Calculated properties

Crystal & Method & Remark & Standard deviation over samples of the transition level (+2/0, between each charge's most stable site) [eV] \\
\hline
V_O in amorphous In-Zn-O (In:Zn = 1:2 at. ratio) & DD-PBE0 & a learned potential made the glass; not checked against measurements; some of its traps are shallow in r2SCAN, and may ionise in a larger cell & 0.11 \\